{"formula": "AlIn3O4F4", "sg": "P3m1", "xc": "SevenNet-0 (machine-learned potential)", "Hill shear modulus [GPa]": 34.06, "Young's modulus E in the Hill approximation [GPa]": 92.41, "maximum phonon frequency at Γ (simulation cell) [1/cm]": 657.6, "Poisson's ratio (Voigt–Reuss–Hill average)": 0.357, "longitudinal sound velocity vl (polycrystalline) [km/s]": 5.675, "transverse acoustic velocity vT in polycrystalline form [km/s]": 2.678}
{"formula": "YLu3Ni4Sb4", "sg": "P-43m", "xc": "DFT (PBEsol)", "Hill shear modulus [GPa]": 66.68, "Young's modulus E in the Hill approximation [GPa]": 165.4, "maximum phonon frequency at Γ (simulation cell) [1/cm]": 219.2, "mixing energy relative to YNiSb and LuNiSb in the F-43m structure [meV per atom]": 1.956, "Poisson's ratio (Voigt–Reuss–Hill average)": 0.240, "longitudinal sound velocity vl (polycrystalline) [km/s]": 4.579}
{"formula": "Fr6Te2SeS", "sg": "P3", "xc": "PET-MAD-S 1.6 (machine-learned potential)", "Hill shear modulus [GPa]": 4.55, "Young's modulus E in the Hill approximation [GPa]": 12.23, "maximum phonon frequency at Γ (simulation cell) [1/cm]": 246.0, "Poisson's ratio (Voigt–Reuss–Hill average)": 0.344, "longitudinal sound velocity vl (polycrystalline) [km/s]": 1.784, "transverse acoustic velocity vT in polycrystalline form [km/s]": 0.870}
{"formula": "ZrNb2WP4", "sg": "Pmm2", "xc": "PET-OMat-S (machine-learned potential)", "Hill shear modulus [GPa]": 90.88, "Young's modulus E in the Hill approximation [GPa]": 231.9, "Poisson's ratio (Voigt–Reuss–Hill average)": 0.276, "longitudinal sound velocity vl (polycrystalline) [km/s]": 6.280, "transverse acoustic velocity vT in polycrystalline form [km/s]": 3.495, "Debye temperature from elastic wave velocities [K]": 456.9}
{"formula": "Zr5TaIr2", "sg": "P-4m2", "xc": "SevenNet-l3i5 (machine-learned potential)", "Hill shear modulus [GPa]": 23.30, "Young's modulus E in the Hill approximation [GPa]": 66.22, "elastic constant C11 [GPa]": 160.5, "elastic constant C12 [GPa]": 117.2, "elastic constant C13 [GPa]": 130.7, "elastic constant C33 [GPa]": 195.4}
{"formula": "Pd7Ir", "sg": "Fm-3m", "xc": "MACE-MPA-0 (machine-learned potential)", "Hill shear modulus [GPa]": 64.00, "Young's modulus E in the Hill approximation [GPa]": 171.0, "elastic constant C11 [GPa]": 218.9, "elastic constant C12 [GPa]": 150.7, "elastic constant C44 [GPa]": 97.45, "Poisson's ratio (Voigt–Reuss–Hill average)": 0.336}
{"formula": "Mg2BeZnS4", "sg": "R3m", "xc": "PET-OMat-S (machine-learned potential)", "Hill shear modulus [GPa]": 24.87, "Young's modulus E in the Hill approximation [GPa]": 66.01, "elastic constant C11 [GPa]": 99.40, "elastic constant C12 [GPa]": 44.76, "elastic constant C13 [GPa]": 39.13, "elastic constant C33 [GPa]": 131.1}
{"formula": "MgHg2Cd3S3Te3", "sg": "P31m", "xc": "DFT (PBEsol)", "Hill shear modulus [GPa]": 13.49, "Young's modulus E in the Hill approximation [GPa]": 36.97, "maximum phonon frequency at Γ (simulation cell) [1/cm]": 360.3, "mixing energy relative to MgCdSTe and HgCdSTe in the P3m1 structure [meV per atom]": 0.349, "Poisson's ratio (Voigt–Reuss–Hill average)": 0.370, "longitudinal sound velocity vl (polycrystalline) [km/s]": 3.332}
{"formula": "Sr2Cu2HfSe5", "sg": "C2/m", "xc": "DFT (PBEsol)", "Hill shear modulus [GPa]": 27.33, "Young's modulus E in the Hill approximation [GPa]": 70.04, "Poisson's ratio (Voigt–Reuss–Hill average)": 0.281, "longitudinal sound velocity vl (polycrystalline) [km/s]": 3.720, "transverse acoustic velocity vT in polycrystalline form [km/s]": 2.051, "Debye temperature from elastic wave velocities [K]": 241.5}
{"formula": "MgPd2Ga", "sg": "P4/mmm", "xc": "SevenNet-0 (machine-learned potential)", "Hill shear modulus [GPa]": 24.11, "Young's modulus E in the Hill approximation [GPa]": 67.93, "elastic constant C11 [GPa]": 138.8, "elastic constant C12 [GPa]": 115.9, "elastic constant C13 [GPa]": 118.0, "elastic constant C33 [GPa]": 137.0}
{"formula": "HfSnGe2O8", "sg": "I-4", "xc": "DFT (PBEsol)", "Hill shear modulus [GPa]": 75.28, "Young's modulus E in the Hill approximation [GPa]": 201.7, "elastic constant C11 [GPa]": 390.1, "elastic constant C12 [GPa]": 177.4, "elastic constant C13 [GPa]": 129.8}
{"formula": "Ni4ZnAl3", "sg": "P4/mmm", "xc": "PET-OMat-S (machine-learned potential)", "Hill shear modulus [GPa]": 59.06, "Young's modulus E in the Hill approximation [GPa]": 157.2, "elastic constant C11 [GPa]": 185.6, "elastic constant C12 [GPa]": 140.3, "elastic constant C13 [GPa]": 141.0, "elastic constant C33 [GPa]": 178.9}